First-principles data

crystal	symmetry	functional	shear modulus [GPa]	Young's modulus [GPa]	Poisson ratio	density [g/cm³]	hydrostatic bulk modulus [GPa]	universal anisotropy index
cesium trivanadate	P2₁/m	r2SCAN	16.8	42.8	0.28	3.89	28.9	4.0
L12 CrPt3	Pm-3m	r2SCAN	90.1	240	0.33	17.8	237	0.18
SrAg2CuF6	P21/c	r2SCAN	16.2	45.0	0.39	5.43	63.8	0.94
Bi2FeSbO8	Cmmm	r²SCAN+U	70.0	184	0.31	7.60	162	2.2
CaCu₂BS₄	I-42m	r2SCAN	34.9	91.6	0.31	3.82	74.3	0.92
Ba₃Sr₃Ca₈	C2/m	r2SCAN	7.2	18.3	0.27	2.33	13.1	4.0
Sn2Se3	R-3c	r²SCAN+rVV10	14.8	40.7	0.38	5.76	55.0	0.36
Ti₄ZnGe₇	I-4m2	r2SCAN	84.5	205	0.21	6.67	117	0.22